[HSEsol] NiIr3 (Pmmm): calculated band-gap energy = 0.00 eV